First-principles data

## SiClF2* dissociation to SiClF* + F* over the hexagonal MoSi2(10-11) surface with Si termination
rev-vdW-DF2 results
F-Si bond length in the transition state (breaking bond): 2.02 Å
ν_imag of the transition state (magnitude, slab frozen): 84 cm^-1
net Bader charge on the adsorbate in the activated complex: -0.70 e
change in forward activation energy on including zero-point energy: -0.02 eV

## aminated m-HfO2(001) with 3.8 bridging NH2/nm² and 3.8 bridging OH/nm², Si atom (in C3H9Si; bonded to 3 C, and to N of the surface) of the adsorbed product of the step N-H* + SiMe3(NMe2) → N-SiMe3* + HNMe2, coverage 0.95 per nm²
HSE06 ΔSCF on r2SCAN+rVV10 geometries results
remark: not checked against measurements; the surface is metastable, as it has a lower form; the product may have lower forms
Si 2p3/2 binding energy shift with respect to Si bound to one N and 3 C in gaseous (dimethylamino)trimethylsilane: -1.13 eV

## glassy InGaZnO4, O atom (bonded to 2 In and 2 Ga; 2.35 Å from the defect) at interstitial H (charge +1; as a hydroxyl; nearest metals Ga at 2.4 Å, Zn at 2.4 Å, Zn at 2.5 Å, Zn at 2.8 Å and Ga at 2.9 Å)
HSE06 on r2SCAN geometries results
remark: such values missed their lab check; a learned potential made the glass
nuclear quadrupole coupling constant C_Q of ¹⁷O: 2.82 MHz

## gaseous Ni(CO)3(thf)⁻, doublet, in loosely held pieces, anion of: tricarbonyl(tetrahydrofuran)nickel
ωB97X-D3(BJ) results
minimum internuclear distance r_min(Ni–C): 1.772 Å

## gaseous CH3CH2OSiH2OSiH2OH
ωB97X-D3(BJ) results
total dipole moment: 2.67 D

## the reaction Al(EtCp)I* → Al(EtCp)* + I* on Al/Ir-terminated IrAl(110)
harmonic transition-state theory on r2SCAN+rVV10//rev-vdW-DF2 results
remark: the same calculation in rev-vdW-DF2 missed its lab check on barriers; the barrier may be far too high, as the path may not begin at the reactant's lowest pose; no saddle, as the path falls straight to the products
log10(kf/s⁻¹) at 200 °C: 6.7
log10(kf/s⁻¹) at 300 °C: 8.0
log10(kf/s⁻¹) at 400 °C: 9.0
log10 of the reverse rate constant in s⁻¹ at 300 °C, per site at unit coverages: 5.8

## clean silicon (001) surface with a 2×1 reconstruction, reaction C2H2(g) → C2H2* (addition to dangling bonds; one C atom bonds to each site) at neighbouring atoms of two dimers in one row (bare Si and bare Si), 2.36 nm² cell
transition-state theory on r2SCAN+rVV10 results
remark: this method missed its lab check on barriers; a barrierless path may exist; a higher saddle may lie on the way; a state with two lone dangling bonds may have a lower, spin-polarized form; other bonds change too; the saddle may be that of another motion
log10(rate/s⁻¹) per free site from the gas at 1 Torr, 1000 °C: 4.8
decadic logarithm of the kinetic constant in 1/s from the starting configuration of the reaction path at 400 °C: 8.9
decadic logarithm of the kinetic constant in 1/s from the starting configuration of the reaction path at 600 °C: 10.1
decadic logarithm of the kinetic constant in 1/s from the starting configuration of the reaction path at 800 °C: 10.8
decadic logarithm of the kinetic constant in 1/s from the starting configuration of the reaction path at 1000 °C: 11.3

## hcp Co (P63/mmc), Ru migration by the vacancy mechanism, path: the lowest for long-range travel, on Co's site, paired with a vacancy of Co
DFT-PBEsol results
diffusion barrier: 1.01 eV

## Ti-doped tetragonal ZrO2 (P42/nmc) with 18.8% of the cation sites substituted, stress-free, one quasi-random Zr26Ti6O64 cell
DFT-HSE06 results
remark: not checked against measurements; the tetragonal cell is distorted, and is tetragonal only on average
direction-averaged optical permittivity: 4.79

## β-Si3N4(0001) surface with OH and NH densities of 6.0 and 6.0 nm⁻², respectively, bis(cyclopentadienyl)dihydridomolybdenum adsorbed, 1.50 nm² cell
optB88-vdW//r2SCAN+rVV10 results
remark: not checked against measurements; the slab has a lower form
molecular adsorption energy, E(surface + molecule) − E(surface) − E(molecule): -0.96 eV

## polar orthorhombic (Pca21) ZrO2 with Mg on 3.12% of the cation sites and compensating vacancies on 1.56% of the O sites, (001) film at -1% biaxial strain, one quasi-random Zr31MgO63 cell, single domain, axis 1 the long one and 3 along the polarization as counted from fluorite
DFT-PBEsol results
remark: not checked against measurements
piezoelectric charge constant d33,f of a clamped film, perpendicular to the film plane: -2.76 pm/V

## gas-phase dissociative electron attachment e⁻ + EtSH → CH2CH2SH⁻ (as loosely held pieces) + H, parent molecule: ethanethiol
ωB97M-V//ωB97X-D3(BJ) results
remark: not checked against measurements
thermodynamic threshold energy at 0 K: 2.21 eV

## Ru(0001) slab, initially bare, with S surface coverage of 1.3 atoms per square nanometre, 0.76 nm² cell
r2SCAN+rVV10 results
mean Bader charge (added S bonded to 3 Ru, in an hcp hollow): -0.51 e
mean S-Ru bond length (added S bonded to 3 Ru, in an hcp hollow): 2.296 Å

## sinoite (Si2N2O), F_O–V_N, charge -1, spin 1/2, about C1 symmetry, nucleus: O with 2 Si at 1.63 to 1.64 Å, 4.39 Å from the atom with the most spin
r2SCAN on HSE06 geometries results
remark: in a test radical the isotropic part was over 25% off the all-electron value
¹⁷O hyperfine coupling (Axx + Ayy + Azz)/3: -21.5 MHz
electron–nuclear dipolar coupling constant T for ¹⁷O (A∥ = A_iso + 2T): -1.19 MHz

## CHNH2* ⟶ CHNH* + H* at the Al-terminated (110) facet of γ-phase TiAl
optB88-vdW//rev-vdW-DF2 results
remark: the same calculation in rev-vdW-DF2 missed its lab check
Ea from the adsorbed reactant: 0.86 eV

## α-AlF3(01-12) at its sixfold site, ligand transfer F* + Al(CH3)3 → CH3* + AlF(CH3)2, which hands CH3 to a top Al atom (originally bonded to 6 F), 1.92 nm² cell
r2SCAN+rVV10 results
remark: the saddle may be that of another motion
zero-point vibrational energy correction to the barrier from the adsorbed state: -0.09 eV
ZPE correction to the transition-state energy (vs. separated reactants): 0.05 eV